We ran DFT-HSE06 on Cu2ZrSe3 (copper zirconium selenide) in C2/m, #12 and found that its calculated smallest valence-to-conduction band separation at the same k-point is 1.42 eV, its calculated fundamental gap including spin–orbit effects is 1.14 eV, its calculated density is 5.87 g cm⁻³ and its signed distance to the hull of all other phases (positive above) is -29 meV atom⁻¹.

We ran DFT-r2SCAN on a (031)-oriented surface of Nb3N (niobium nitride) in Pnma, #62 and found that its E_vac − E_F is 4.09 eV.

When TaVO5 (tantalum vanadium oxide) in Pnma, #62 is calculated with a search for hops corrected in HSE06 (with a learned potential, which alone relaxed some or all structures) (remark: here with no correction for the supercell's size), the HSE06 diffusion barrier for interstitial copper along the most favourable path is 0.429 eV.

When Ca9Sn3O2 in P4/mmm is calculated with r2SCAN+rVV10, the G is 45 GPa and the modulus of elasticity in tension is 104 GPa.

When a (010)-oriented surface of Sr2ReN3 (strontium rhenium nitride) in C2/c, #15 is calculated with DFT-r2SCAN, the surface energy γ is 0.76 J/m².

When intermetallic DyNiSn4 in Cmmm, #65 is calculated with DFT-r2SCAN, the G is 38 GPa and the modulus of elasticity in tension is 98 GPa.

When GeTaTe6 in C2/m, #12 is calculated with r2SCAN+rVV10, the total magnetic moment per atom is 0.00 Bohr magnetons per atom.

When intermetallic YMg2Pt(001) surface in Cmcm, #63 is calculated with DFT-r2SCAN, the surface energy γ is 0.99 J/m².